First-principles data

Q: What does PBEsol give for the band of the Si-Cl stretch of Cl bonded to Si (mixed with the motion of the slab's own bonds; 4 modes per cell) on Cl/Si₀.₅Ge₀.₅(100)-(2×1) with two Cl per dimer (one on each atom) (cell area 1.2 nm²) (remark: one random arrangement of the alloy)?
A: The average length of the stretching bonds is 2.050 Å.

Task: estimate the ωB97M-V//ωB97X-D3(BJ) result for the gas-phase abstraction Al(CH3CH(CH3)O)(CH3)2 + OH → Al(CH3CH(CH2)O)(CH3)2 + H2O.
Answer: ratio of the Eckart tunneling-corrected to the uncorrected rate constant for the highest TS at 100 °C 1, ratio of the Eckart tunneling-corrected to the uncorrected rate constant for the highest TS at 200 °C 1, ratio of the Eckart tunneling-corrected to the uncorrected rate constant for the highest TS at 300 °C 1 and ratio of the Eckart tunneling-corrected to the uncorrected rate constant for the highest TS at 400 °C 1